First-principles data

Task: estimate the r²SCAN with HSE06 band edges result for a Eu dopant on a Ca site in Al2B2CaO7 (R-3c, rhombohedral).
Answer: E_ZPL (electron capture, initial charge +1) 3.78 eV, relaxation energy E_rel (electron capture, initial charge +1) 0.95 eV, average phonon energy for electron capture in charge state +1 85 meV, HR factor S, lower limit (e⁻ capture, charge state +1) 11.3, classical nonradiative multiphonon (NMP) barrier for electron capture in charge state +1 2.09 eV and emission maximum assuming radiative electron capture by a center of charge +1 2.82 eV